Computed values

Pb5S2SeTe2 (Imm2, #44), (010) surface plane, 6.2 Å slab by r²SCAN => calculated band gap 1.64 eV
In6Ga2As4Sb3P (Fmm2, #42) by r²SCAN => energy of mixing from In3GaAs2Sb2 and In3GaAs2P2 in the Pmm2 structure 3.998 meV/atom
Pd10InHgSe2 (I4/mmm, #139) by GGA-PBEsol => volume 16.1 Å³ per atom
L21 ErAu2In, (110) surface plane, 4.9 Å slab by GGA-PBEsol => work function 3.58 eV
Fr2NiH2F2 (Fmmm) by r²SCAN (remark: doubtful) => hole mass (harmonic mean over directions) 7.264 m_e
tetragonal SrMoO4, point defect Ag_Mo, sublattice concentration 1/4 by r²SCAN => net spin moment of the cell 3 μB, largest spin moment on one atom 0.695 μB
tetragonal SrHfO3 (I4/mcm, #140), point defect Ta_Sr, sublattice concentration 1/8 by HSE (remark: doubtful: it includes the strain energy of another functional's geometry) => substitution energy 7.15 eV
La3TiAlS7 (P6_3, #173), point defect Br_S (site 3 of 3), sublattice concentration 1/14 by r²SCAN => lattice constant a 10.15 Å, lattice constant c 6.305 Å, mean distance from the doped site to its nearest neighbour 2.502 Å, change in volume per atom 0.403 %
FePt3 (P6_3/mmc, #194), point defect V_Fe^0, simulation box of 24 atoms by r²SCAN => mean outward shift of the defect site's first shell of neighbours -0.007 Å, largest shift of a host atom 0.028 Å
Ca3Pt7Zn2 (C2/m, #12), point defect Al_Zn, sublattice concentration 1/6 by MACE-MPA-0 (machine-learned potential) => substitution energy -0.89 eV
HfTiTe4 (P2/m), Ta substituting for Hf, 1 in 4 by r2SCAN+rVV10 => substitution energy 1.83 eV
HfAgCuIn (F-43m, #216), (110) surface plane, 9.2 Å slab by r²SCAN (remark: doubtful) => density of states within about 0.2 eV of the Fermi level 0.513 states/eV per atom